First-principles data

Crystal	Symmetry	Case	Theory	Remark	ΔE_sub [eV]
CaCrF₅ (calcium chromium fluoride)	C2/c	Br atom occupying a F lattice site (site 2 of 3), 1 out of 20	r²SCAN	-	3.5
Cr3Si-type Nb₃Rh	-	Sc atom occupying a Nb lattice site, 1 out of 24	PBEsol	-	0.0
Sr₂ZnO₃ (strontium zinc oxide)	Pnma	P atom occupying an O lattice site (site 1 of 3), 1 out of 24	BLYP+D3(BJ)	doubtful: it includes the strain energy of another functional's geometry	5.4
Na3ScF6	P21/c	Se substituting for F (site 1 of 3), 1 in 24	SevenNet-0 (machine-learned potential)	-	5.3